DFT results

[HSE] Cs3Cd2VS6 in C2/c: theoretical E_g (direct) = 1.98 eV, bandgap calculated with spin–orbit coupling (SOC) = 1.98 eV